First-principles data

Formula & Symmetry & Functional & R(450 nm) [%] & R(550 nm) [%] & R(633 nm) [%] & R(650 nm) [%] \\
\hline
Mg$_{12}$Zn$_6$Ga & No. 148 & r²SCAN & 87 & 87 & 87 & 87 \\